With r2SCAN meta-GGA, we obtain for non-crystalline Ga-Sn oxide with Ga and Sn in a 1:1 molar ratio (remark: a learned potential made the glass) a mean d_Sn-O (bond length) of 2.081 Å.